- tin(II) oxysulfate (Sn₂O(SO₄)) (space group P4̄2₁c, no. 114), oxygen interstitial: r²SCAN with HSE06 band edges no-phonon line energy for hole trapping by the defect in charge state -2 2.33 eV, E_rel (h⁺ capture at q = -2) 1.60 eV, peak photon energy emitted if hole capture by the -2 charge state is radiative 0.73 eV, spectral width of the emission at T = 300 K (h⁺ capture, initial q = -2) 0.71 eV